First-principles data

Task: estimate the r²SCAN+rVV10 result for Zn2P2Se6 (R-3).
Answer: calculated excess of a free layer's least direct gap over its band gap 0.21 eV, depth of a free layer's highest filled level below the vacuum's 5.80 eV, step in the vacuum level across a free layer 0.00 eV, calculated excess of a free layer's band gap over the crystal's 0.21 eV and net moment of a free layer 0 μB per nm²

Task: estimate the HSE06, on the structure from r²SCAN result for TlC2O2 (C2/m).
Answer: electronic permittivity in HSE06 3.08